First-principles data

Sr2GaTcO6 [Fm-3m] by r²SCAN => electron occupation of the 2p subshell per oxygen atom 5.1, occupied O 2p band centre relative to EF -3.74 eV
Co2IrSb6 [P-31m] by r²SCAN => electron occupation of the 5p subshell per antimony atom 3.2, occupied Sb 5p band centre relative to EF -3.05 eV
LaPd2As2 [P4/nmm] by r²SCAN => electron occupation of the 4s subshell per arsenic atom 1.6, occupied As 4s band centre relative to EF -11.49 eV, electron occupation of the 4p subshell per arsenic atom 3.6, occupied As 4p band centre relative to EF -3.82 eV
C12H17NO5S [P-1] by r2SCAN+rVV10 => electron occupation of the 2p subshell per nitrogen atom 4.1, N 2p-band center vs. VBM (occupied states) -4.08 eV, electron occupation of the 3p subshell per sulfur atom 1.7, S 3p-band center vs. VBM (occupied states) -6.41 eV
KCuTeSe3 [P21/m] by r2SCAN+rVV10 => electron occupation of the 5p subshell per tellurium atom 3.2, electron occupation of the 4p subshell per selenium atom 4.7, occupied Se 4p band centre relative to EF -3.33 eV
Na5Li3Ti2S8 [C2/c] by r²SCAN => electron occupation of the 3d subshell per titanium atom 2.7, electron occupation of the 3p subshell per sulfur atom 5.0, S 3p-band center vs. VBM (occupied states) -1.46 eV
CuCoV2O7 [P1] by r2SCAN+U => electron occupation of the 3d subshell per copper atom 9.2, Cu 3d-band center vs. VBM (occupied states) -2.04 eV, electron occupation of the 3d subshell per cobalt atom 7.1, Co 3d-band center vs. VBM (occupied states) -2.53 eV, electron occupation of the 3d subshell per vanadium atom 2.9, V 3d-band center vs. VBM (occupied states) -4.20 eV
Co3Pa(BO3)4 [C2] by r2SCAN+U => electron occupation of the 3d subshell per cobalt atom 7.0, Co 3d-band center vs. VBM (occupied states) -3.27 eV, electron occupation of the 6d subshell per protactinium atom 1.5, Pa 6d-band center vs. VBM (occupied states) -5.13 eV, electron occupation of the 5f subshell per protactinium atom 1.4, Pa 5f-band center vs. VBM (occupied states) -3.36 eV
Rb2Tl2Br5 [Ima2] by r2SCAN+rVV10 => electron occupation of the 4p subshell per rubidium atom 6.0, occupied Rb 4p band centre relative to EF -10.90 eV, electron occupation of the 6s subshell per thallium atom 1.7, occupied Tl 6s band centre relative to EF -4.76 eV, electron occupation of the 6p subshell per thallium atom 1.0, electron occupation of the 4p subshell per bromine atom 5.5
C6H18Cl4P2Si [P21/c] by r2SCAN+rVV10 => electron occupation of the 3p subshell per silicon atom 2.2, electron occupation of the 2p subshell per carbon atom 3.6, C 2p-band center vs. VBM (occupied states) -4.08 eV, electron occupation of the 3p subshell per phosphorus atom 2.8, electron occupation of the 1s subshell per hydrogen atom 0.6, H 1s-band center vs. VBM (occupied states) -4.58 eV
Rh5Ir [Cmmm] by r²SCAN => electron occupation of the 4d subshell per rhodium atom 8.1, occupied Rh 4d band centre relative to EF -3.21 eV, electron occupation of the 5d subshell per iridium atom 7.8, occupied Ir 5d band centre relative to EF -3.68 eV
SrMgGa2Al2 [P-3m1] by r²SCAN => electron occupation of the 4s subshell per gallium atom 1.2, occupied Ga 4s band centre relative to EF -6.41 eV, electron occupation of the 4p subshell per gallium atom 2.7, occupied Ga 4p band centre relative to EF -2.78 eV, electron occupation of the 3p subshell per aluminum atom 2.3, occupied Al 3p band centre relative to EF -3.32 eV
Ti3FeB7 [Cmcm] by r²SCAN => electron occupation of the 3d subshell per titanium atom 2.8, occupied Ti 3d band centre relative to EF -2.92 eV, electron occupation of the 3d subshell per iron atom 6.8, occupied Fe 3d band centre relative to EF -2.62 eV, electron occupation of the 2p subshell per boron atom 2.6, occupied B 2p band centre relative to EF -5.30 eV
InSb4Te7 [P-3m1] by r2SCAN+rVV10 => electron occupation of the 5s subshell per tellurium atom 1.8, occupied Te 5s band centre relative to EF -11.41 eV, electron occupation of the 5p subshell per tellurium atom 4.2, occupied Te 5p band centre relative to EF -2.94 eV
CePuO5 [C2/c] by r2SCAN+U => electron occupation of the 5d subshell per cerium atom 1.3, Ce 5d-band center vs. VBM (occupied states) -3.16 eV, electron occupation of the 4f subshell per cerium atom 0.8, Ce 4f-band center vs. VBM (occupied states) -1.82 eV, electron occupation of the 6d subshell per plutonium atom 1.5, Pu 6d-band center vs. VBM (occupied states) -3.77 eV
V4Cr2Si3C3 [C2/c] by r²SCAN => electron occupation of the 3d subshell per vanadium atom 4.0, occupied V 3d band centre relative to EF -2.92 eV, electron occupation of the 3d subshell per chromium atom 5.2, occupied Cr 3d band centre relative to EF -2.89 eV, electron occupation of the 3p subshell per silicon atom 2.8, occupied Si 3p band centre relative to EF -4.23 eV
SrCaLa2In4 [R-3m] by r²SCAN => electron occupation of the 5d subshell per lanthanum atom 2.3, occupied La 5d band centre relative to EF -2.01 eV, electron occupation of the 4f subshell per lanthanum atom 0.2, occupied La 4f band centre relative to EF -0.82 eV, electron occupation of the 5s subshell per indium atom 1.4, occupied In 5s band centre relative to EF -5.38 eV
ZrRhIrIn [I-4m2] by r²SCAN => electron occupation of the 5s subshell per indium atom 1.1, occupied In 5s band centre relative to EF -6.85 eV, electron occupation of the 5p subshell per indium atom 2.3, occupied In 5p band centre relative to EF -3.72 eV
BaCuGaP2 [C2/m] by r²SCAN => electron occupation of the 5p subshell per barium atom 6.0, Ba 5p-band center vs. VBM (occupied states) -14.15 eV, electron occupation of the 3d subshell per copper atom 9.7, Cu 3d-band center vs. VBM (occupied states) -3.24 eV, electron occupation of the 4s subshell per gallium atom 1.1, Ga 4s-band center vs. VBM (occupied states) -8.09 eV
YNiPdSn [F-43m] by r²SCAN => electron occupation of the 5s subshell per tin atom 1.3, occupied Sn 5s band centre relative to EF -8.12 eV, electron occupation of the 5p subshell per tin atom 3.0, occupied Sn 5p band centre relative to EF -3.22 eV
CsPbScF6 [P312] by r²SCAN => electron occupation of the 3d subshell per scandium atom 1.0, Sc 3d-band center vs. VBM (occupied states) -2.95 eV, electron occupation of the 2p subshell per fluorine atom 5.6, F 2p-band center vs. VBM (occupied states) -2.31 eV
Ba2CaPd4Bi3 [P-4m2] by r2SCAN+rVV10 => electron occupation of the 6p subshell per bismuth atom 3.9, occupied Bi 6p band centre relative to EF -2.78 eV
MgAl5 [P1] by r²SCAN => electron occupation of the 3p subshell per aluminum atom 2.2, occupied Al 3p band centre relative to EF -4.20 eV
CoAu2InO6 [C2/c] by r2SCAN+U => electron occupation of the 3d subshell per cobalt atom 7.1, Co 3d-band center vs. VBM (occupied states) -2.44 eV, electron occupation of the 5d subshell per gold atom 8.8, Au 5d-band center vs. VBM (occupied states) -4.04 eV, electron occupation of the 5s subshell per indium atom 0.6, In 5s-band center vs. VBM (occupied states) -5.24 eV
Rb2LiScCl6 [Fm-3m] by r2SCAN+rVV10 => electron occupation of the 4p subshell per rubidium atom 6.0, Rb 4p-band center vs. VBM (occupied states) -8.53 eV, electron occupation of the 3d subshell per scandium atom 1.5, electron occupation of the 3p subshell per chlorine atom 5.6, Cl 3p-band center vs. VBM (occupied states) -1.38 eV
Zr2Pt2Ga [C2/c] by r²SCAN => electron occupation of the 4d subshell per zirconium atom 2.9, occupied Zr 4d band centre relative to EF -2.48 eV, electron occupation of the 5d subshell per platinum atom 8.9, occupied Pt 5d band centre relative to EF -4.06 eV, electron occupation of the 4s subshell per gallium atom 1.2, occupied Ga 4s band centre relative to EF -7.14 eV
AgHgSF [Pmma] by r²SCAN => electron occupation of the 4d subshell per silver atom 9.8, Ag 4d-band center vs. VBM (occupied states) -2.44 eV, electron occupation of the 5d subshell per mercury atom 9.9, Hg 5d-band center vs. VBM (occupied states) -6.73 eV, electron occupation of the 3p subshell per sulfur atom 4.8, S 3p-band center vs. VBM (occupied states) -3.53 eV
La2PdP2 [P63/mmc] by r²SCAN => electron occupation of the 5d subshell per lanthanum atom 1.9, electron occupation of the 4f subshell per lanthanum atom 0.2, occupied La 4f band centre relative to EF -2.00 eV, electron occupation of the 4d subshell per palladium atom 9.2, occupied Pd 4d band centre relative to EF -3.41 eV, electron occupation of the 3p subshell per phosphorus atom 3.9
La2Ag3In4Al [P-4m2] by r²SCAN => electron occupation of the 5d subshell per lanthanum atom 2.1, occupied La 5d band centre relative to EF -1.85 eV, electron occupation of the 4f subshell per lanthanum atom 0.1, occupied La 4f band centre relative to EF -1.32 eV, electron occupation of the 4d subshell per silver atom 9.7, occupied Ag 4d band centre relative to EF -5.18 eV
Cs2Hg3Br8 [C2/m] by r2SCAN+rVV10 => electron occupation of the 5p subshell per cesium atom 6.0, Cs 5p-band center vs. VBM (occupied states) -6.57 eV, electron occupation of the 5d subshell per mercury atom 9.9, Hg 5d-band center vs. VBM (occupied states) -5.38 eV, electron occupation of the 4p subshell per bromine atom 5.6, Br 4p-band center vs. VBM (occupied states) -1.09 eV
Hf3Co2Ga4 [P-6] by r²SCAN => electron occupation of the 4p subshell per gallium atom 2.4, occupied Ga 4p band centre relative to EF -3.30 eV
Ni8Si [I4/mmm] by r²SCAN => electron occupation of the 3d subshell per nickel atom 8.8, occupied Ni 3d band centre relative to EF -2.23 eV, electron occupation of the 3p subshell per silicon atom 3.1, occupied Si 3p band centre relative to EF -5.18 eV